When tetragonal Pd6AuCu in P4/mmm is calculated with PET-MAD-S 1.6 (machine-learned potential), the C44 is 60.52 GPa, the Poisson's ratio (Voigt–Reuss–Hill average) is 0.377, the aggregate compressional wave velocity VP is 4.177 km/s, the polycrystalline transverse sound velocity is 1.859 km/s and the Debye temperature from elastic constants is 253.8 K. When monoclinic Sc8Te3Se9 in C2 (+1.5% biaxial strain in the (010) plane) is calculated with HSE, the a-axis lattice constant is 11.28 Å, the unit-cell parameter b is 7.792 Å, the lattice constant c is 13.13 Å, the theoretical density is 4.611 g/cm³, the average nearest-neighbour interatomic distance is 2.715 Å and the shortest center-to-vertex distance in the Te coordination polyhedron is 2.862 Å. We ran LAK on trigonal NbMo2CrN4 in P3m1 (P3m1 order with 4% unlike pairs) and found that its electronic DOS in a window of about ±0.4 eV centered on the Fermi energy is 0.538 states/eV per atom. We ran GGA-PBEsol on hexagonal Cu6InSn in P-6m2 (on the lattice of Ag6InSn) and found that its electronic DOS in a window of about ±0.2 eV centered on the Fermi energy is 0.368 states/eV per atom. We ran PET-MAD-S 1.6 (machine-learned potential) on a 2D slab of Hf4Se3Te5 (+0.75% biaxial strain in its plane) and found that its elastic strain energy is 0.969 meV per atom and its mean in-plane stress (σxx + σyy)/2 (negative in compression) is 0.460 N/m. When rhombohedral InSbSeTe2 in R-3m (R-3m order with 0% unlike pairs) is calculated with vdW-DF2 (remark: doubtful), the electronic DOS in a window of about ±0.4 eV centered on the Fermi energy is 0.365 states/eV per atom. We ran r2SCAN+D3(BJ)-ATM on monoclinic Cs2KHTe2O8 in C2/m and found that its formation energy is -1.4 eV per atom. We ran HSE on hexagonal MnPtFe6 in P-6m2 and found that its calculated E_gap is 0.0 eV. When monoclinic Mg2CdZnTe4 in Cm (-1.5% uniaxial strain along [001], other dimensions held) is calculated with HSE, the effective mass of electrons is 0.16 m₀. When trigonal GeSe2 in P-3m1 is calculated with rev-vdW-DF2, the cell volume per atom is 23 Å3/atom. When orthorhombic ZrTa3Al2 in Fmm2 (on the lattice of ZrTa3Ga2) is calculated with r²SCAN, the average nearest-neighbour interatomic distance is 2.682 Å and the average distance from the Al site to its 10 nearest neighbors is 2.706 Å. We ran MACE-MPA-0 (machine-learned potential) on tetragonal Sc5Tl3 in P4/mmm (remark: doubtful: it relaxed to a cell whose proportions differ from the given one's by over 8%; without LO-TO splitting) and found that its highest optical phonon frequency at Γ is 187 cm^-1. We ran v2-sregTM on tetragonal Ta5Pd in P4/mmm and found that its calculated E_gap is 0.0 eV. We ran WC on BaAgIn6 in P4/mmm and found that its electronic DOS in a window of about ±0.2 eV centered on the Fermi energy is 0.285 states/eV per atom. When tetragonal CsKCu2C4 in P4/mmm (+1.5% biaxial strain in the (001) plane) is calculated with HSE, the calculated minimum vertical band gap is 3.152 eV. We ran r²SCAN on Cd5ZnSSe5 in P3m1 and found that its reciprocal of the direction-averaged inverse hole effective mass is 0.297 m₀.